First-principles data

(100) tetragonal CuZrP2 surface (P4/nmm), 5.3 Å slab; BLYP (remark: doubtful: it includes the strain energy of another functional's geometry); surface energy 1.06 J/m²
hexagonal WAl5 (P6_322), Sb-for-Al substitution (Sb_Al) (site 1 of 3), 1 in every 30 substituted; GGA-PBEsol; density of states within about 0.4 eV of the Fermi level 0.244 states/eV per atom
triclinic Zr2Pd3Te10 (P-1), neutral vacancy on the Zr sublattice (V_Zr), 30-atom supercell, referenced to the pure elements; PET-OMAD-S (machine-learned potential) (remark: doubtful: it includes the strain energy of another functional's geometry); formation energy 3.63 eV
LiBa3Ru2O9 (P-3m1), neutral Li interstitial, 30-atom cell, from the pure elements; HSE (remark: doubtful: it includes the strain energy of another functional's geometry); formation energy -1.90 eV
Y5CN4 (R-3m), (11-20) surface, 3.4 Å film; PET-OMat-S (machine-learned potential); surface energy 1.51 J/m²
RuSn2 (I4/mcm), Os substituting for Ru, 25% Os; HISS; density of states within about 0.4 eV of the Fermi level 0.405 states/eV per atom
stannite Cu2HgGeS4 (I-42m), Pb substituting for Hg, 1 in 4; LDA+U; computed gap between filled and empty levels 0.000 eV
(10-10) trigonal CsNa2Bi surface (P-3m1), 9.7 Å slab; r²SCAN; surface energy 0.30 J/m²
Ba2Pd4GaSb3 (P-4m2); AM05; density of states within about 0.4 eV of the Fermi level 0.552 states/eV per atom
(100) monoclinic cobalt monosilicide surface (P2_1/c), 7.6 Å slab; r²SCAN; density of states within about 0.2 eV of the Fermi level 0.456 states/eV per atom
orthorhombic SrCuFeCoF8 (Cmm2); TM; net magnetic moment 0.67 μB per atom
orthorhombic ScFeIn5 (Pmmm), Cr-for-Fe substitution (Cr_Fe), 1 in every 4 substituted; r²SCAN; lattice constant a 4.576 Å; lattice constant b 4.579 Å; lattice constant c 7.370 Å; mean distance from the doped site to its 8 nearest neighbours 2.790 Å; change in volume per atom 1.498 %
(0001) hexagonal ScZr3In3 surface (P6_3/m), 7.3 Å slab; HSE; computed band gap 0.00 eV
(100) tetragonal ordered W0.75Mo0.25 surface (I4/mmm), 11.1 Å slab; GGA-PBEsol; computed band gap 0.00 eV
Sr4MnSnO8 (P4/mmm); HISS (remark: not the ground state); largest spin moment on one atom 2.801 μB
FeCoB2 (P21/c); GGA-PBEsol; density of states within about 0.4 eV of the Fermi level 0.709 states/eV per atom; spin polarisation near the Fermi level -43.32 %; largest spin moment on one atom 0.948 μB
Sn2SSe3 (R-3m), sheet, 1 layer; r2SCAN+D3(BJ); ionization potential 6.43 eV
trigonal cadmium diiodide (P-3m1), 2D sheet, 3 layers thick; HSE06+D3; computed band gap 3.34 eV [lab value: bulk CdI2 (phase not stated): band gap 3.1 eV (bulk)]
orthorhombic Rb2Mn3Se4 (Ibam), neutral vacancy on the Mn sublattice (V_Mn) (site 1 of 2), calculated in a cell of 36 atoms; optB88-vdW (remark: not the ground state); net spin moment of the cell 53 μB; largest spin moment on one atom 4.448 μB
orthorhombic Nb4Cr4CN3 (Amm2), neutral O interstitial (O_i), 24-atom supercell, referenced to the pure elements; r²SCAN; formation energy 1.91 eV
Ca6RuO8 (I4/mmm), neutral Ru-on-Ca antisite, 30-atom cell; HSE; net spin moment of the cell 4 μB; largest spin moment on one atom 1.361 μB
tetragonal Ti4Nb4Zn (I4/mmm), neutral Zn on the Nb site (Zn_Nb), 27-atom supercell, referenced to the pure elements; r²SCAN; formation energy -0.13 eV
rhombohedral Bi2Sb2S3 (R-3m), neutral Bi on the Sb site (Bi_Sb), calculated in a cell of 28 atoms; HSE06+D3(BJ); computed gap between filled and empty levels 0.021 eV
orthorhombic Ir5RhAl6 (Cmmm); SevenNet-0 (machine-learned potential); shear modulus (Hill average) 35.65 GPa; Young's modulus (Hill average) 101.7 GPa; Poisson's ratio (Hill average) 0.426; longitudinal speed of sound in a polycrystal 4.731 km/s; transverse speed of sound in a polycrystal 1.698 km/s; elastic Debye temperature 239.9 K